Simulation summary

Calculations on Y2In2GaN5 (space group R-3m) with PET-OMAD-S (machine-learned potential) yield a B0 of 167 GPa.